Fe2Pt5Zn (space group I4/mmm), spins alternating (110) planes by GGA-PBEsol → density of states within about 0.4 eV of the Fermi level 0.871 states/eV per atom, largest spin moment on one atom 2.881 μB, energy relative to the ferromagnetic start 95.67 meV per Fe atom
Co2HfZr2S8 (space group No. 12), lattice parameters set to Mn2HfZr2S8 values by DFT-LDA → density of states within about 0.4 eV of the Fermi level 0.680 states/eV per atom, spin polarisation near the Fermi level -16.13 %, largest spin moment on one atom 0.558 μB
IrCo6Ag5 (space group No. 65) by HSE12 → density of states within about 0.4 eV of the Fermi level 0.243 states/eV per atom, spin polarisation near the Fermi level -22.97 %, largest spin moment on one atom 2.168 μB
CuAgBiF8 (space group No. 8), under uniaxial strain of -0.75% in the [100] direction by GGA-PBEsol → density of states within about 0.4 eV of the Fermi level 0.369 states/eV per atom, spin polarisation near the Fermi level -10.93 %, largest spin moment on one atom 0.654 μB, energy relative to the unstrained cell 0.237 meV/atom, uniaxial stress, positive in tension -0.226 GPa
PtNi3Si4 (space group No. 36), +0.75% [100]/[010] shear strain by GGA-PBEsol → density of states within about 0.4 eV of the Fermi level 0.285 states/eV per atom, energy relative to the unstrained cell 0.243 meV/atom, shear stress 0.834 GPa
IrCu12Ga3 (space group No. 123) by r²SCAN → density of states within about 0.4 eV of the Fermi level 0.319 states/eV per atom
TiS2 (space group Pa-3) by rev-vdW-DF2 → density of states within about 0.4 eV of the Fermi level 0.677 states/eV per atom, shear modulus (Hill average) 38.75 GPa, Young's modulus (Hill average) 103.8 GPa, energy relative to the C2/m structure 93.59 meV/atom, Poisson's ratio (Hill average) 0.340, longitudinal speed of sound in a polycrystal 6.772 km/s
C18H12N2Se2 (space group No. 2) by HSE06+D3(BJ) → density of states within about 0.4 eV of the Fermi level 0.052 states/eV per atom